PbAu₂BaO₄ (010) (C2/m, no. 12) (3.8 Å film) was studied in PBE, where its surface energy equals 0.29 J m⁻².